Computed values

formula & symmetry & system & method & remark & calculated energy gap [eV] \\
\hline
V-Mn-Mo compound VMn4Mo5 & P4/mmm & - & HSE06 & - & 0.00 \\
As4 Be1 Ge1 Mg1 Pb1 & C2 & fixed MgBeSnPbAs4 cell & SCAN & - & 0.16 \\
scandium cobalt vanadium oxide (Sc2CoVO6) & R3 & - & PBEsol & doubtful: so small a gap may close between the k-points & 0.06 \\
Ag5 Cl1 Te2 & C2/m & fixed Ag5Se2Cl cell & mTASK & - & 1.38 \\